| Formula | System | Functional | Remark | ¹⁷O NMR quadrupolar coupling parameter C_Q [MHz] | Quadrupolar asymmetry |
|---|---|---|---|---|---|
| InGaZnO4 (amorphous) | O atom (neighbours Zn at 2.01 Å (which has 5 O), In at 2.08 Å (5 O), In at 2.16 Å (5 O), Ga at 2.16 Å (4 O); 2.57 Å from the defect) at an O vacancy holding one H (charge +1; as H on metal; the missing O was bonded to 1 In, 2 Ga and 1 Zn; nearest metals Ga at 1.9 Å, Zn at 2.1 Å, In at 2.3 Å, Ga at 2.5 Å and Ga at 2.9 Å) | LAK on r²SCAN geometries | such values missed their lab check; a learned potential made the glass | -1.81 | 0.24 |